substitutional titanium on the silicon site in the vicinity of the polar-face 4H-SiC/SiO2 interface, 1.3 Å into the amorphous SiO2 from interface 2, the C face, (000-1), of 4H-SiC against SiO2, at a site bonded to 1 C + 3 O | DFT-r2SCAN (remark: one site in one model; shallow levels aren't counted) | equilibrium defect charge for any Fermi-level position in the band gap of 4H-SiC 0.00 e